MgO (Fm-3m), Ni on Mg's site, neutral, 2 unpaired electrons, 1e20 defects/cm³, 300 K, relaxation-time approximation
functional: PBEsol (partly with r²SCAN force constants) + T-matrix and Boltzmann transport
remark: the same calculation in r2SCAN missed its lab check; leaves out scattering by the defect's spin or reorientation
frequency below which phonons carry 50% of the heat: 6.4 THz
mean free path below which phonons carry 50% of the heat: 26 nm

beta-gallium oxide (C2/m), P_O, threefold-coordinated O site with two tetrahedral Ga neighbors, +1 charge state, P displaced off-site, free-carrier scattering neglected, defect concentration 1×10²⁰ cm⁻³, T = 300 K, RTA
functional: r²SCAN + T-matrix and Boltzmann transport
remark: this method missed its lab check on dopants that give free carriers; the defect's scattering is probably a little low
frequency below which phonons carry 50% of the heat: 2.0 THz
mean free path below which phonons carry 50% of the heat: 91 nm

β-silicon nitride, Liᵢ, +1 charge state, 1 × 10²⁰ defects per cm³, at 300 K within the relaxation time approximation, excluding scattering by free carriers
functional: PBEsol (partly with r²SCAN force constants) + T-matrix and Boltzmann transport
remark: the same calculation in r2SCAN missed its lab check on dopants that give free carriers; the defect's scattering is probably a little low; this method makes the pure crystal's conductivity far too high; rough, as an atom is too loosely held to be harmonic
frequency below which phonons carry 50% of the heat: 4.7 THz
mean free path below which phonons carry 50% of the heat: 210 nm

monoclinic ZrO2 (P21/c), Al on Zr's site, charge -1, no free-carrier scattering, 1e20 defects/cm³, 300 K, relaxation-time approximation
functional: PBEsol (partly with r²SCAN force constants) + T-matrix and Boltzmann transport
remark: the same calculation in r2SCAN missed its lab check on dopants that give free carriers; the defect's scattering is probably a little low; the host's anharmonic force constants fit less well than usual
frequency below which phonons carry 50% of the heat: 2.7 THz
mean free path below which phonons carry 50% of the heat: 26 nm

zinc blende aluminum phosphide, Zr_Al, +1 charge state, 1 × 10²⁰ defects per cm³, at 300 K within the relaxation time approximation, excluding scattering by free carriers
functional: HSE06 (partly with r²SCAN force constants) + T-matrix and Boltzmann transport
remark: the same calculation in r2SCAN missed its lab check on dopants that give free carriers; the defect's scattering is probably a little low; from a small supercell, whose images affect the defect strongly
frequency below which phonons carry 50% of the heat: 3.6 THz
mean free path below which phonons carry 50% of the heat: 83 nm

bixbyite indium oxide, P_O, defect charge +1, P in a relaxed off-site position, scattering by free carriers excluded, 1e20 defects per cm³, at 300 K within the RTA
functional: HSE06 (partly with r²SCAN force constants) + T-matrix and Boltzmann transport
remark: the same calculation in r2SCAN missed its lab check on dopants that give free carriers; the defect's scattering is probably a little low
frequency below which phonons carry 50% of the heat: 1.2 THz
mean free path below which phonons carry 50% of the heat: 160 nm

4H-silicon carbide, Al_C, 4H, hexagonal carbon site, -1 charge state, defect density 1e20 cm⁻³, electron-phonon scattering neglected, relaxation time approximation at 300 K
functional: PBEsol (partly with r²SCAN force constants) + T-matrix and Boltzmann transport
remark: the same calculation in r2SCAN missed its lab check on dopants that give free carriers; the defect's scattering is probably a little low; from a small supercell, whose images affect the defect strongly
frequency below which phonons carry 50% of the heat: 2.6 THz
mean free path below which phonons carry 50% of the heat: 1600 nm

cubic diamond (carbon), Al_C, -1 charge state, 1 × 10²⁰ defects per cm³, at 300 K within the relaxation time approximation, excluding scattering by free carriers
functional: r²SCAN + T-matrix and Boltzmann transport
remark: this method missed its lab check on dopants that give free carriers
frequency below which phonons carry 50% of the heat: 5.9 THz
mean free path below which phonons carry 50% of the heat: 1400 nm